rev-vdW-DF2 predicts that the band of the antisymmetric Mo-O stretch of O bonded to Mo and Y (2 modes per cell) at the reacting site after the step O-H* + MoO2Cl2 → O-MoO2Cl* + HCl on hydroxylated bixbyite-type Y2O3(111) (3.1 bridging OH nm⁻²) (slab model with a cell area of 1.9 nm²) (remark: the product may have lower forms) has a d_avg of the bonds involved in the stretching mode of 1.743 Å.